Simulation summary

PBE+D3(BJ) gives cubic potassium fluoride (Fm-3m) (under uniaxial strain of -2% in the [001] direction) a CBM effective mass of 0.54 m_e.

LDA predicts that SnWO5 (I4mm) has a CBM effective mass of 1.38 m_e.

GGA-PBEsol gives monoclinic ZnBe3O3Se (Pm) (under uniaxial strain of +0.75% in the [100] direction) (remark: doubtful: the gap is so narrow that the bands may be inverted) a CBM effective mass of 0.36 m_e.

optB88-vdW gives Sn2SSe3 (P2/m) (+3.6% biaxial strain in the (001) plane, other dimensions held) (remark: doubtful: the gap is so narrow that the bands may be inverted) a CBM effective mass of 0.07 m_e.

GGA-PBE predicts that a sheet of molybdenum(IV) selenide (remark: doubtful) has a CBM effective mass of 0.55 m_e.

r2SCAN+D3(BJ)-ATM gives ScBN2 (R-3m) a CBM effective mass of 0.43 m_e.

LDA predicts that orthorhombic silicon(IV) sulfide has a CBM effective mass of 0.87 m_e.

GGA-PBEsol gives rhombohedral ordered AlAs0.8Sb0.2 (R3m) a CBM effective mass of 0.10 m_e.

GGA-PBE predicts that a sheet of SnSb2S2Te2 (remark: doubtful) has a CBM effective mass of 0.29 m_e.

GGA-PBE predicts that orthorhombic B2NP (Pmm2) has a CBM effective mass of 0.67 m_e.

PW91 gives rock salt silver monobromide (Fm-3m) (under biaxial strain of -1% in the (111) plane) a CBM effective mass of 0.19 m_e. In the lab, unstrained AgBr (rocksalt, Fm-3m) shows an electron mass of 0.288 m_e (polaron mass, cyclotron resonance).

WC predicts that Sc2InAlO6 (R3) has a CBM effective mass of 0.49 m_e.

GGA-PBEsol predicts that Cd2MgSe3 (P3m1) (+4.5% uniaxial strain along [1-100], other dimensions held) has a CBM effective mass of 0.09 m_e.

GGA-PBE predicts that rhombohedral ordered Sn0.125Si0.875C (R3m) has a CBM effective mass of 0.44 m_e.

PW91 gives AlGaB2N4 (Amm2) (-1% uniaxial strain along [001]) (remark: doubtful) a CBM effective mass of 0.65 m_e.

r2SCAN+D3(BJ)-ATM predicts that trigonal ordered Mg0.5Zn0.5O (P-3m1) (under uniaxial strain of -1.2% in the [11-20] direction) has a CBM effective mass of 0.35 m_e.